Calculated properties

Within PBEsol + Kubo-Greenwood, iridium atoms randomly occupying aluminum lattice sites in Al (space group Fm-3m) (concentration of 12.0 per 100 host sites, no thermal vibrations, isotropic average) is found to have a ρ_0 of 55.8 μΩ cm and a concentration-normalised residual resistivity of the defects of 4.6 μΩ cm per % of sites.